Crystal & Space group & Theory & Remark & Elastic stiffness c44 [GPa] & VRH Poisson's ratio & Longitudinal sound velocity v$_{l}$ (polycrystalline) [km/s] & Polycrystalline transverse sound velocity [km/s] & Debye temperature derived from elastic moduli [K] \\
\hline
Y3MnAl3Ge2 & P-62m & PET-OMat-S (machine-learned potential) & not the ground state & 82.21 & 0.169 & 5.298 & 3.344 & 405.6 \\